Mo₂RuTe₄ (P1̄, #2), (001) facet, 14.1 Å film
functional: HSEsol
ionization potential: 5.1 eV

RbMgCrF₆ (P312, #149), (112̄0) facet, 10.5 Å film
functional: DFT-r2SCAN
ionization potential: 6.7 eV

ordered Rb₀.₅K₁.₅NaAs (P3m1, #156), (112̄0) facet, 5.3 Å film
functional: DFT-r2SCAN
ionization potential: 2.2 eV

SnS (P4/nmm), (001) surface, 5.7 Å film
functional: DFT-HSE06
ionization potential: 4.7 eV
experimental value: SnS (Pnma): ionisation energy 4.71 eV (single crystal, 300 K, XPS)